Calculated properties

When a C atom (in C10H10La; bonded to H, 2 C and La; one of 10 alike) of reacted LaCp3 (split into C10H10La (on Cu) and C5H5 (on Cu)) on clean (111) surface of copper (adsorbate coverage of 1.14 per nm²) is calculated with r2SCAN ΔSCF on r2SCAN+rVV10 geometries (remark: not checked against measurements; other products may be lower), the initial-state part of the C 1s shift (relative to C bonded to H, 2 C and La in gaseous LaCp3, after adding the adsorbate-free surface's work function) is 1.37 eV.
When the reaction cyclo[C(O)CH2CH2CHCHCH2CH2CH]* + O* → cyclo[C(O)CH2CH2CCHCH2CH2CH]* + OH* on Pt(111) is calculated with optB88-vdW//rev-vdW-DF2 (remark: not checked against measurements), the reaction energy (each species adsorbed separately) is 0.06 eV.
We ran r²SCAN on Rh replacing Pb (Rh_Pb) in macedonite (PbTiO3) (remark: this charge state isn't settled) and found that its Bader charge of the Rh atom (defect charge +2) is 1.59 e and its Bader charge of the Rh atom (defect charge +1) is 1.35 e.
When Ti6 supported on trimethylsilylated α-cristobalite SiO2(101) with OSiMe3 and OH surface densities of 2.4 and 2.4 nm⁻², respectively (minimum-energy configuration found, non-reacted with the surface) is calculated with r2SCAN+rVV10 (remark: this method missed its lab check; may include a change of the surface itself; an atom lies within the surface; includes a change of depth between the clusters; a much lower form may have been missed; rests on an intact structure that is metastable against reacting with the surface; the program warned about an electronic state; the flat form may be barely stable, or a saddle; the heaped form may be barely stable, or a saddle; the flat form isn't level), the energy to split into adsorbed clusters of 4 and 2 atoms is 1.58 eV.
We ran optB88-vdW on rev-vdW-DF2 geometries on an ordered monolayer of the amine C12H27N (R-NH2 → RNH2*, R = dodecyl) on unpassivated (10-10) face of wurtzite ZnO (molecules packed at 3.98 per nm², 2 to a cell) (remark: this kind of calculation missed its lab check; such changes were mostly too negative) and found that its change in work function on coating (the step in the vacuum level, with no band bending) is -2.46 eV.
When the second transition state in the aqueous cleavage of the Ge-Ge bond of GeH2(OH)-GeH3 (a cluster model of germanium) by HF2⁻ with NH4⁺ (3 further explicit waters, etchant at 1 mol/L, its parts already together, direct path with no adduct; at this point: H transfer) is calculated with ωB97M-V/SMD//B3LYP-D4, the intrinsic atomic orbital charge on the central Ge is 1.24 e and the intrinsic atomic orbital charge on the leaving Ge is -0.18 e.
We ran PBEsol ΔSCF on r2SCAN+rVV10 geometries on a Br atom (bonded to H, and to Al of the surface; donating an H bond to F) of intact adsorbed HBr on AlN(0001), with three F for every four top Al atoms (coverage 1.00 per nm²) (remark: its lab check passed, but had no case like this; the slab has an unscreened polarization field; the slab's own field lowers the top's lines by roughly 0.55 eV against the substrate's; at best metastable, as a reacted form is lower; a bond of the surface opens) and found that its core-level Br 3d5/2 binding energy (from the vacuum level of the adsorbate-free surface, calibrated to one measured line) is 76.78 eV.
We ran HSE06 on r2SCAN geometries on an H atom (of a hydroxyl; nearest O at 0.987 and 1.62 Å; its O has Ga at 1.88 Å (which has 3 O), Ga at 1.96 Å (5 O)) at interstitial H (charge -1; as a hydroxyl; nearest metals Zn at 2.4 Å, Ga at 2.5 Å, Ga at 2.5 Å, Ga at 2.6 Å and Zn at 3.3 Å) in a-InGaZnO (In:Ga:Zn = 2:1:3) (remark: such values missed their lab check, which had only other elements; a learned potential made the glass; metals trap two of the electrons, and in HSE06 such forms are almost never as stable as charge +1; includes a lasting rearrangement of the glass) and found that its quadrupole coupling C_Q of ²H is 0.216 MHz and its field-gradient asymmetry η is 0.10.
We ran DD-r2SCAN on Te on O's site in α-Al2O3 (space group R-3c) (net spin 0 μB at charge +2 and 1 μB at charge +1) and found that its mass-weighted displacement ΔQ between the charge states (+2/+1) is 2.75 amu^½ Å and its largest displacement of an atom between the charge states (+2/+1) is 0.25 Å.
When oxygen interstitial near the heterointerface of an amorphous HfO2 film on amorphous In2O3 (3.1 Å into the amorphous HfO2 from interface 1, bonded to 3 Hf at charge 0, bonded to 3 Hf at charge -2, Fermi level at the VBM of amorphous In2O3, against O2 molecules) is calculated with r²SCAN (remark: one site in one model; includes a wider rearrangement of the stack; the defect moves or rebonds away from this site; not converged with the cell's size; not checked against measurements), the formation energy (charge 0) is -0.28 eV.
We ran rev-vdW-DF2 on r2SCAN+rVV10 geometries on the reaction Si-O + HCl → Si-Cl + H-O of one molecule with one Si-O bond in amorphous SiOₓ with x = 1.75 (modelled as Si40O70) (at one 1.63 Å bond picked as typical, with the attacked Si bonded to 4 O, and the leaving O to 2 Si at an angle of 137° to the bond) (remark: not checked against measurements; the glass is a bond-switching model) and found that its energy of the molecule beside the bond before it reacts (relative to the free gas and the empty glass) is -0.17 eV.
When the gas-phase dissociative ionization e⁻ + MoF5(NiPr2) → MoF4(NiPr2) + F⁺ + 2 e⁻ is calculated with B2GP-PLYP-D3(BJ)//ωB97X-D3(BJ) (remark: not checked against measurements), the thermochemical threshold energy at 0 K is 20.83 eV.
When vacancy-assisted La migration in cubic Mo (space group Im-3m) (substitutional on the Mo site, paired with V_Mo) is calculated with r²SCAN (remark: this method missed its lab check on differences between solutes), the activation energy of diffusion with equilibrium vacancies is 4.03 eV and the activation energy of diffusion at a fixed vacancy concentration is 0.92 eV.
We ran HSE06-D3//r2SCAN+rVV10 on Si2Cl6 adsorbed on bare Si0.5Ge0.5(100), with buckled dimers (p(2×2)) (coverage 0.82 per nm², intact) (remark: the same calculation in r2SCAN+rVV10 missed its lab check; one random arrangement of the alloy; at best metastable, as a reacted form is lower in r2SCAN+rVV10) and found that its adsorption energy (negative if bound) is -1.08 eV.
When F adatom on Hf/N-terminated HfN(100) is calculated with RPBE//rev-vdW-DF2 (remark: the same calculation in rev-vdW-DF2 missed its lab check), the adsorption energy (negative if bound) is -5.99 eV and the formation energy (against HF(g) and H2(g)) is -2.31 eV.
We ran HSE on the Ga–N complex (Ga_Ge–N_Ge) in diamond-cubic Ge (approximately trigonal (C_3v) centre, charge q = -1, spin state S = 1/2, lattice constants from experiment) (remark: the cell is far too small for this state; sensitive to the k-mesh) and found that its net spin on all the Ga atoms is 0.03 electrons, its net spin on all the Ge atoms is 0.91 electrons and its net spin on all the N atoms is 0.07 electrons.
When NaCl-type Al0.67Sc0.33N with 4.17% Zn and 4.17% Hf substitution on the cation sublattice (fully relaxed, single Al28Sc16Hf2Zn2N48 SQS) is calculated with GGA-PBEsol (remark: not checked against measurements), the lattice constant a is 4.246 Å.
When interstitial O at the C core of the basal 30° Shockley partial in hexagonal C1 Si1 (space group P63mc) (4H polytype, Burgers vector 1/3⟨1-100⟩, line along ⟨11-20⟩, glide plane (0001), core structure: glide set, with its core atoms paired along the line, one defect per 12.3 Å of line) is calculated with HSE06 on r2SCAN geometries (remark: not checked against measurements), the most stable charge state (at the core, Fermi level at mid-gap) is 0.00 e, the most stable charge state (in the bulk, Fermi level at mid-gap) is 0.00 e, the transition level above the bulk valence band (+2/+1, at the core) is 1.26 eV, the transition level above the bulk valence band (+1/0, at the core) is 1.54 eV, the transition level above the bulk valence band (0/-2, at the core) is 1.91 eV and the transition level above the bulk valence band (0/-2, in the bulk) is 2.50 eV.
When interstitial Cl in Ni2Si (space group Pnma) (most stable site, Cl next to 4 Ni and 2 Si) is calculated with r²SCAN, the vibrational energy ħω of Cl in the fixed host (lowest of three modes) is 27 meV, the vibrational energy ħω of Cl in the fixed host (middle of three modes) is 33 meV and the vibrational energy ħω of Cl in the fixed host (highest of three modes) is 41 meV.
We ran r²SCAN on an O atom (bonded to 1 In, 1 Ga and 1 Zn at 1.81 to 2.20 Å) in amorphous In-Ga-Zn oxide (In:Ga:Zn = 1:1:4) (defect-free, quenched sample 5) (remark: such values missed their lab check; a learned potential made the glass) and found that its quadrupole coupling C_Q of ¹⁷O is 4.10 MHz and its field-gradient asymmetry η is 0.85.
When SiH(NMe2)3 adsorbed on Si(111), with one Cl on each top Si atom (coverage 0.87 per nm², intact) is calculated with r2SCAN+rVV10 (remark: the gap nearly closes, so it's sensitive to the cell and method), the net Bader charge on the adsorbate is 0.02 e and the vacuum level shift on adsorption is 0.10 eV.
We ran r²SCAN on interstitial Ir diffusion in tetragonal Al1 N2 Ti1 (space group I41/amd) (ordered phase of the alloy) and found that its Bader charge of Ir (in the lowest state) is -0.88 e, its magnetic moment of Ir (in the lowest state) is 0 μB, its relaxation volume (in the lowest state) is 28.7 Å³, its shortest Ir-N distance (in the lowest state) is 1.96 Å, its shortest Ir-Al distance (in the lowest state) is 2.18 Å and its shortest Ir-Ti distance (in the lowest state) is 2.39 Å.
When the oxidation of the Ge–Si bond in the SiGe cluster model GeH2(SiH3)-SiH3 by H2O2 in aqueous solution (one-step oxidation at an etchant concentration of 1 mol/L, without further explicit waters) is calculated with r2SCAN-D4/SMD//B3LYP-D4 (remark: this method missed its lab check; the change with temperature is unreliable; another saddle is lower in this method; ωB97M-V's barriers for Ge and SiGe are far above those from measured etch rates), the log10 of the Eyring rate per bond in s⁻¹ (80 °C, 1 mol/L of etchant) is -11.3.
When CHCCC/RuAl(110) with mixed Al/Ru termination is calculated with rev-vdW-DF2, the shortest bond from adsorbate C to surface Ru is 1.97 Å, the shortest bond from adsorbate C to surface Al is 2.11 Å, the longest C-C bond length within the adsorbate is 1.40 Å and the C-H bond length within the adsorbate is 1.11 Å.
We ran HSE on Fe replacing Al (Fe_Al) in rhombohedral LaAlO3 (space group R-3c) (total magnetic moment 4 μB for q = +1 and 5 μB for q = 0) (remark: the carrier changes its orbital on the way; such barriers missed their lab check, and real ones can be far lower) and found that its classical capture barrier from the configuration-coordinate curves (electron capture at charge +1) is 1.52 eV, its Marcus capture barrier (electron capture at charge +1) is 2.34 eV and its Marcus capture barrier (hole capture at charge 0) is 0.01 eV.
We ran HSE06-D3(BJ)//r2SCAN+rVV10 on the reaction O-ZnMe* + H2O → O-Zn(OH)* + CH4 (co-reactant's ligand exchange; following O-H* + ZnMe2 → O-ZnMe* + CH4; the grafted Zn is bonded to one O and two OH of the surface) on hydroxylated β-Ga2O3(010) with a terminal-OH coverage of 5.8 per nm² and a bridging-OH coverage of 5.8 per nm² (in-plane supercell area 1.37 nm²) (remark: not checked against measurements) and found that its adsorption energy before reaction (negative if bound) is -0.77 eV, its reaction energy (from the separated reactants to the separated products) is 0.17 eV, its reaction energy (from the separated reactants to the separated products, at the best site found) is -0.99 eV, its reaction energy (from the separated reactants to the adsorbed products, before desorption) is -0.12 eV and its desorption energy of the gaseous product is 0.28 eV.
When the reaction HI* → H* + I* on Rh(111) precovered with 7.0 Cl per nm² (1.01 nm² cell) is calculated with harmonic transition-state theory on r2SCAN+rVV10//rev-vdW-DF2 (remark: the same calculation in rev-vdW-DF2 missed its lab check on clean surfaces' barriers; an adsorbed state may be short-lived; the slab's lower magnetic state isn't used), the log10 of the forward rate constant in s⁻¹ (200 °C) is 11.0, the log10 of the forward rate constant in s⁻¹ (300 °C) is 11.4 and the log10 of the forward rate constant in s⁻¹ (400 °C) is 11.7.
When an O atom (bonded to C, and to 2 W of the surface; one of 2 alike) of intact adsorbed CoCp(CO)2 on clean (110) surface of tungsten (adsorbate coverage of 0.88 per nm²) is calculated with r2SCAN+rVV10 (remark: at best metastable, as a reacted form is lower), the bond length O-C is 1.38 Å, the shortest bond length O-W (to the surface) is 2.14 Å, the longest bond length O-W (to the surface) is 2.31 Å and the height above the adsorbate-free surface's top heavy atom is 1.8 Å.
When an O vacancy with added H and Cl near the interface of Si4O5N2 on Si(001) (in the amorphous Si4O5N2, 0.3 Å away from interface 1) is calculated with HSE (remark: one site in one model; one charge is only metastable; this method missed its lab check), the transition level above valence band of Si (+2/+1) is -0.36 eV.
When Nb on Ni's site in Ni3Si (space group Pm-3m) is calculated with optB86b-vdW on r2SCAN geometries (remark: not checked against measurements), the solution energy (against bulk Nb and bulk Ni) is 1.12 eV.
We ran ωB97M-V/C-PCM//B3LYP-D4 on the aqueous oxidation of the Si-H bond of SiH3-H by peracetic acid with HF (3 additional explicit water molecules, 1 M preassociated etchant, single-step oxidation) (remark: this method missed its lab check) and found that its Gibbs energy barrier at 25 °C (largest rise from the reactants or any minimum reached first) is 151.1 kJ/mol and its log10 of the Eyring rate per bond in s⁻¹ (25 °C, 1 mol/L of preassociated etchant) is -13.7.
We ran binary-encounter-Bethe (BEB) theory on G0W0 levels//ωB97X-D3(BJ) on gaseous Y(iPr-fmd)2 (name: bis(N,N'-diisopropylformamidinato)yttrium) (remark: not checked against measurements) and found that its total electron-impact ionization cross section at 50 eV is 52.8 Å², its total electron-impact ionization cross section at 70 eV is 55.3 Å², its total electron-impact ionization cross section at 100 eV is 53.3 Å², its total electron-impact ionization cross section at 200 eV is 41.8 Å², its total electron-impact ionization cross section at 500 eV is 24.4 Å² and its total electron-impact ionization cross section at 1000 eV is 14.7 Å².